Calculated properties

r2SCAN with HSE06 band edges gives Ca on In's site in Ca3InP3 in Pnma (remark: further charges may be stable) a number of unpaired electrons in the 0 charge state of 1 and a number of unpaired electrons in the -1 charge state of 0.00.

r2SCAN with HSE06 band edges predicts that N on Ga's site in InGaN2 in Pmc21 has a number of unpaired electrons in the +1 charge state of 1 and a number of unpaired electrons in the 0 charge state of 0.00.

r2SCAN with HSE06 band edges gives Mg-site Li (Li_Mg) in BaMgO2 in Cmcm, orthorhombic (remark: further charges may be stable) a number of unpaired electrons in the 0 charge state of 1 and a number of unpaired electrons in the -1 charge state of 0.00.

r2SCAN with HSE06 band edges predicts that W-site Ta (Ta_W) in γ-WO3 (Wyckoff position 4e at (0.03, 0.03, 0.28)) has a number of unpaired electrons in the +2 charge state of 1, a number of unpaired electrons in the +1 charge state of 0.00 and a number of unpaired electrons in the -1 charge state of 0.00.

r2SCAN+rVV10 with HSE06 band edges predicts that Ti-site Cr (Cr_Ti) in Ba4TiSb4 in P42/nmc, tetragonal (remark: further charges may be stable) has a number of unpaired electrons in the 0 charge state of 2, a number of unpaired electrons in the -1 charge state of 3, a number of unpaired electrons in the -2 charge state of 4 and a number of unpaired electrons in the -3 charge state of 5.

r2SCAN with HSE06 band edges predicts that a Na-on-Lu antisite defect (Na_Lu) in Na2LuMoO4(PO4) in Ibca, orthorhombic (remark: further charges may be stable) has a number of unpaired electrons in the -1 charge state of 1 and a number of unpaired electrons in the -2 charge state of 0.00.

r2SCAN with HSE06 band edges predicts that a N self-interstitial (N_i) in MgZrN2 in R-3m, rhombohedral (remark: further charges may be stable) has a number of unpaired electrons in the +3 charge state of 0.00, a number of unpaired electrons in the +2 charge state of 1, a number of unpaired electrons in the +1 charge state of 2 and a number of unpaired electrons in the -1 charge state of 0.00.

r2SCAN+rVV10 with HSE06 band edges predicts that a missing N atom (v_N) in PNF2 in Cmc21, orthorhombic has a number of unpaired electrons in the +1 charge state of 0.00, a number of unpaired electrons in the 0 charge state of 1 and a number of unpaired electrons in the -1 charge state of 0.00.